DFT results

| Formula | Symmetry | Case | Method | Result |
|---|---|---|---|---|
| In1 Ti4 | - | (010) slab, ~8 Å thick ({001} of the parent tetragonal lattice), outermost In replaced by Tl | PBEsol | mean NN distance 2.790 Å; thickness d from the bottommost to the topmost atom 6.413 Å; substituent–host nearest-neighbor distance in the film 3.060 Å |
| Al4 As1 In1 P4 | Imm2, no. 44 | (100) slab, 7.9-Å-thick slab | r2SCAN | IP 5.67 eV |